Compound; Method; Valence-band offset (film minus the substrate) [eV]; Conduction-band offset (film minus the substrate) [eV]
Ca3Ti2O7 (100)/SiGe (110); r2SCAN+rVV10 with HSE06 band edges; -3.72; -0.695
AlN (10-10)/KO (110); r2SCAN+rVV10 with HSE06 band edges; -0.503; 0.904